{"compound": "AgF4KLi2", "space_group": "I-4", "method": "PBE", "remark": "doubtful: the cell and its end members may not have kept one structure", "ΔH_mix relative to LiAgF2 (I-42d) and LiKF2 (I-42d) [meV atom⁻¹]": 3.470}